DFT results

Si dangling bond (backed by two O and one Si) with added OH near the interface of SiO2 on Si(110), 1.4 Å into the amorphous SiO2 from interface 1
functional: HISS
remark: one site in one model; the site was built around H, so may be tight; a lower structure may be missing; not checked against measurements
passivation reaction energy (negative if exothermic) exchanging atoms with O2 molecules and H2 molecules (Fermi level at mid-gap of Si): -5.23 eV
passivation energy with H2O, releasing 1/2 H2 (negative if exothermic, Fermi level at Si midgap): -2.47 eV

a Si dangling bond (backed by one Ge, one O and one Si) with added OH near the interface of HfO2/SiO2 on Si0.5Ge0.5(001) strained to Si, 0.6 Å into the Si0.5Ge0.5 from interface 1, the upper (001) face of Si0.5Ge0.5 against SiO2
functional: r2SCAN meta-GGA
remark: one site in one model; the site was built around H, so may be tight; a lower structure may be missing; not checked against measurements
passivation reaction energy (negative if exothermic) exchanging atoms with O2 molecules and H2 molecules (Fermi level at mid-gap of Si0.5Ge0.5): -4.52 eV
passivation reaction energy (negative if exothermic) from H2O, releasing 1/2 H2 (Fermi level at mid-gap of Si0.5Ge0.5): -2.04 eV

C dangling bond (backed by three Si) with added OH near the interface of SiO2 on the polar faces of 4H-SiC, 0.9 Å into the 4H-SiC from interface 2, the C face, (000-1), of 4H-SiC against SiO2
functional: HISS
remark: one site in one model; the site was built around H, so may be tight; a lower structure may be missing; not checked against measurements
passivation reaction energy (negative if exothermic) exchanging atoms with O2 molecules and H2 molecules (Fermi level at mid-gap of 4H-SiC): -2.96 eV
passivation reaction energy (negative if exothermic) from H2O, releasing 1/2 H2 (Fermi level at mid-gap of 4H-SiC): -0.20 eV

Si dangling bond (backed by two Si and one O) with added OH near the interface of HfO2/SiO2 on Si(001), 0.6 Å into the Si from interface 1, the upper (001) face of Si against SiO2
functional: HSE06 hybrid DFT
remark: one site in one model; the site was built around H, so may be tight; a lower structure may be missing; not checked against measurements
passivation reaction energy (negative if exothermic) exchanging atoms with O2 molecules and H2 molecules (Fermi level at mid-gap of Si): -4.43 eV
passivation energy with H2O, releasing 1/2 H2 (negative if exothermic, Fermi level at Si midgap): -1.82 eV